Q: What does r²SCAN+rVV10 give for ZrP2S7 (Fddd)?
A: The ⟨V_Bader⟩(Zr) is 12.6 Å^3, the ⟨V_Bader⟩(P) is 9.9 Å^3 and the ⟨V_Bader⟩(S) is 27.5 Å^3.

Q: What does DFT (r2SCAN) give for Sc2RuGa8 (P4/mmm)?
A: The mean Bader effective charge Q_B of Sc is 1.42 e, the mean Bader effective charge Q_B of Ru is -0.97 e and the mean Bader effective charge Q_B of Ga is -0.23 e.

Q: What does r²SCAN+U give for KNa2CrF6 (P21/c)?
A: The ⟨V_Bader⟩(K) is 19.5 Å^3, the ⟨V_Bader⟩(Na) is 8.7 Å^3, the ⟨V_Bader⟩(Cr) is 7.5 Å^3 and the ⟨V_Bader⟩(F) is 15.7 Å^3.

Q: What does DFT (r2SCAN) give for ScPd9Al2 (P4/mmm)?
A: The d_NN(Pd–Al) is 2.72 angstrom, the smallest palladium–palladium separation d_min is 2.72 angstrom and the d_NN(Sc–Pd) is 2.77 angstrom.

Q: What does r²SCAN+rVV10 give for Ag4GeTe3 (Cc)?
A: The conduction-band effective mass 3° off the bc-plane normal is 0.38 m0, the electron effective mass at 3° from the c axis is 0.98 m0 and the electron effective mass along [010] is 1.5 m0.

Q: What does r²SCAN+U shifted to the HSE06 gap give for Na3Fe2PdO6 (C2/m)?
A: The calculated absorption onset energy minus bandgap is 0.05 eV, the photon energy at which the direct absorption coefficient reaches 10 μm⁻¹ is 3.26 eV, the direct absorption coefficient at 589 nm is 0.00 per μm and the ideal solar cell efficiency for a 0.5 μm thick absorber with direct absorption only is 6.2 %.

Task: estimate the hybrid DFT (HSE06) result for K2Sc2USe6 (C2/m).
Answer: calculated VBM–CBM gap 2.4 eV

Task: estimate the DFT (r2SCAN) result for V3SnN (Cmcm).
Answer: Fermi-level DOS including spin-orbit effects 0.48 per eV per atom

Task: estimate the r²SCAN+rVV10 result for La4SnAs2S (P2/m) (remark: metallic, and in good metals electrons carry most of the heat).
Answer: bulk/shear modulus ratio 1.76, v_l 4.42 km/s, shear wave velocity 2.51 km/s, average acoustic velocity 2.79 km/s, T_D 268 K and minimum lattice contribution to the thermal conductivity 0.55 W m⁻¹ K⁻¹

Task: estimate the r²SCAN+U result for BaFeF4 (Cmc21).
Answer: bulk/shear modulus ratio 2.42, v_l 4.32 km/s, shear wave velocity 2.23 km/s, average acoustic velocity 2.50 km/s, T_D 300 K and minimum lattice contribution to the thermal conductivity 0.79 W m⁻¹ K⁻¹

Task: estimate the DFT (r2SCAN) result for Y4Zr2In3N3 (C2/c).
Answer: E_f -1.2 eV per atom

Q: What does DFT (r2SCAN) give for K3Lu(BO3)2 (Pnnm)?
A: The electron effective mass along a is 0.43 m0, the electron effective mass along [010] is 0.67 m0 and the electron effective mass along [001] is 0.67 m0.

Q: What does DFT (r2SCAN) give for PtGeBi (P213)?
A: The ⟨V_Bader⟩(Pt) is 23.2 Å^3, the ⟨V_Bader⟩(Ge) is 17.5 Å^3 and the ⟨V_Bader⟩(Bi) is 24.8 Å^3.

Task: estimate the hybrid DFT (HSE06) result for Cs6Au2HCl3 (C2/m).
Answer: calculated VBM–CBM gap 3.4 eV

Q: What does DFT (r2SCAN) give for SrSnB2S6 (R-3)?
A: The rate of change of the band gap with pressure is 28.2 meV/GPa, the calculated change in band gap per unit volumetric strain is -1.38 eV, the calculated hydrostatic deformation potential of the lowest direct gap (dE/d ln V) is -2.76 eV and the bulk modulus of elasticity is 49.0 GPa.

Q: What does DFT (r2SCAN) give for Ti4InPN2 (P-6m2)?
A: The ⟨ε_2^inter⟩ (800–2500 nm) is 38.

Task: estimate the DFT (r2SCAN) result for Rh2TaAl (P4/mmm).
Answer: G 118 GPa, E-modulus 304 GPa, Poisson ratio (ν) 0.29, D_calc 11.9 g/cm^3, bulk modulus of elasticity 237 GPa and elastic anisotropy index Aᵁ 0.19

Task: estimate the DFT (r2SCAN) result for AgMoO2(PO4) (P21/c).
Answer: G 31.6 GPa, E-modulus 82.8 GPa, Poisson ratio (ν) 0.31, D_calc 4.81 g/cm^3, bulk modulus of elasticity 68.3 GPa and elastic anisotropy index Aᵁ 1.8

Task: estimate the DFT (r2SCAN) result for LaNiGeSi2 (I4mm).
Answer: imaginary part of the dielectric constant due to interband transitions at 0.5 eV 49, imaginary part of the dielectric constant due to interband transitions at 0.75 eV 42, imaginary part of the dielectric constant due to interband transitions at 1 eV 35, imaginary part of the dielectric constant due to interband transitions at 1.25 eV 28, imaginary part of the dielectric constant due to interband transitions at 1.5 eV 29 and imaginary part of the dielectric constant due to interband transitions at 2 eV 25

Task: estimate the DFT (r2SCAN) result for Gd2Ni12P7 (P-6).
Answer: calculated VBM–CBM gap 0.0 eV

Q: What does r²SCAN+rVV10 give for Ba2VSe5 (Cm)?
A: The wavelength of the reflectance dip is 400 nm and the R at the reflectance dip is 22 %.

Task: estimate the DFT (r2SCAN) result for VPd2Au5 (Pbam).
Answer: absolute value of the nuclear quadrupole coupling constant of palladium 37.5 MHz and highest NQR transition frequency for Pd 11.2 MHz

Q: What does hybrid DFT (HSE06) give for CsSeF6 (R-3m)?
A: The calculated VBM–CBM gap is 1.8 eV.

Q: What does DFT (r2SCAN) give for Hf4GaC2 (Cmcm)?
A: The G is 118 GPa, the E-modulus is 288 GPa, the Poisson ratio (ν) is 0.23, the D_calc is 12.2 g/cm^3, the bulk modulus of elasticity is 175 GPa and the elastic anisotropy index Aᵁ is 0.25.